Simulation summary

We ran r2SCAN on Cs3NbO2(O2)2 in #3 and found that its E_f is -1.86 eV/atom.

When ZnWN2 in #186 is calculated with r2SCAN, the E_f is -0.42 eV/atom.

We ran r2SCAN on Mn3GaAs in #129 and found that its E_f is -0.30 eV/atom.

When NaAuS2 in #113 is calculated with r2SCAN, the E_f is -0.60 eV/atom.